HfNbZn₆ [No. 123]
functional: GAM
density of states within about 0.2 eV of the Fermi level: 0.507 states/eV per atom